PtTe (P42/mmc); RPBE (remark: on (101)); zero-charge potential calculated with the RPBE functional 0.29 V; areal double-layer capacitance Cdl from DFT-RPBE 12.4 μF/cm²
Cs6Pd23RhTe12 (Cm); RPBE (remark: on (001)); zero-charge potential calculated with the RPBE functional -2.32 V; areal double-layer capacitance Cdl from DFT-RPBE 11.5 μF/cm²
In3Ir2 (P-3m1); RPBE (remark: on (01−11)); zero-charge potential calculated with the RPBE functional -0.60 V; areal double-layer capacitance Cdl from DFT-RPBE 17.7 μF/cm²
copper monotelluride (P3m1); RPBE (remark: on (0001)); zero-charge potential calculated with the RPBE functional 0.45 V; areal double-layer capacitance Cdl from DFT-RPBE 13.2 μF/cm²
LiPrCo26Ni14Al4B12 (R3m); RPBE (remark: on (0001)); zero-charge potential calculated with the RPBE functional -1.02 V; areal double-layer capacitance Cdl from DFT-RPBE 15.0 μF/cm²
Cd3CsPt2 (Cmcm); RPBE (remark: on (100)); zero-charge potential calculated with the RPBE functional -2.03 V; areal double-layer capacitance Cdl from DFT-RPBE 15.4 μF/cm²
BiSnTe3 (R3m); RPBE (remark: on (0001)); zero-charge potential calculated with the RPBE functional 0.15 V; areal double-layer capacitance Cdl from DFT-RPBE 13.2 μF/cm²
Ir3Pd2Te9 (Cmcm); RPBE (remark: on (001)); zero-charge potential calculated with the RPBE functional 0.18 V; areal double-layer capacitance Cdl from DFT-RPBE 14.5 μF/cm²
Bi4PbTe12Y3 (R3m); RPBE (remark: on (0001)); zero-charge potential calculated with the RPBE functional 0.72 V; areal double-layer capacitance Cdl from DFT-RPBE 13.0 μF/cm²
CoMn (P4/mmm); RPBE (remark: on (001)); zero-charge potential calculated with the RPBE functional -1.17 V; areal double-layer capacitance Cdl from DFT-RPBE 20.4 μF/cm²
Pt6Sn5 (C2/c); RPBE (remark: on (112)); zero-charge potential calculated with the RPBE functional -0.39 V; areal double-layer capacitance Cdl from DFT-RPBE 17.7 μF/cm²
PdAg4Au7 (P-3m1); RPBE (remark: on (0001)); zero-charge potential calculated with the RPBE functional 0.39 V; areal double-layer capacitance Cdl from DFT-RPBE 12.9 μF/cm²
CsPt4Si4 (I4/m), face: (3 1 0); RPBE (remark: on (310)); zero-charge potential calculated with the RPBE functional -1.09 V; areal double-layer capacitance Cdl from DFT-RPBE 12.2 μF/cm²
tetrapalladium sulfide (I4/mmm); RPBE (remark: on (211)); zero-charge potential calculated with the RPBE functional 0.06 V; areal double-layer capacitance Cdl from DFT-RPBE 14.3 μF/cm²
In3Te2 (P-3m1); RPBE (remark: on (0001)); zero-charge potential calculated with the RPBE functional -0.04 V; areal double-layer capacitance Cdl from DFT-RPBE 13.0 μF/cm²
Al4Co3In2Ru3 (P4/mmm); RPBE (remark: on (001)); zero-charge potential calculated with the RPBE functional -0.79 V; areal double-layer capacitance Cdl from DFT-RPBE 18.4 μF/cm²